Calculated properties

r²SCAN+rVV10 gives a slab model of the orthorhombic Pca21 Hf0.5Zr0.5O2 (011) surface (free-standing, 8 cation layers) (polar axis c, Hf and Zr in alternate planes, with 1 × (O replaced by N on the positive face and H⁺ added on the negative face) per 37 Å² cell) (remark: not checked against measurements) a mean bond length of N bound to 4 cations (inside the film) of 2.13 Å and a mean Bader charge of N bound to 4 cations (inside the film) of -1.62 e.

r²SCAN+rVV10 gives a free-standing (001) film of 6 cation layers cut from tetragonal (P42/nmc) ZrO2 (indexed on a 3.6 × 3.6 × 5.2 Å cell, with 1 × (3 O replaced by 2 N) on each face per 26 Å² cell) (remark: not checked against measurements; it may have no barrier to the lower form; only metastable) a mean bond length of N bound to 4 cations (inside the film) of 2.07 Å and a mean Bader charge of N bound to 4 cations (inside the film) of -1.57 e.

r²SCAN+rVV10 gives a vacuum-separated HfO2 (110) slab containing 6 cation planes and constructed from the tetragonal structure (space group P42/nmc) (nitrogen incorporated at both surfaces, 1 × (2 N replacing 3 O) per side in each 26 Å² surface cell, axes of the 3.6 × 3.6 × 5.2 Å cell) (remark: not checked against measurements; it may have no barrier to the lower form; only metastable) an average bond length d_avg of surface N coordinated to 4 metal atoms of 2.19 Å, an avg. Bader charge of surface N (CN = 4) of -1.73 e, an average bond length d_avg of surface O coordinated to 2 metal atoms of 2.02 Å and an avg. Bader charge of surface O (CN = 2) of -1.29 e.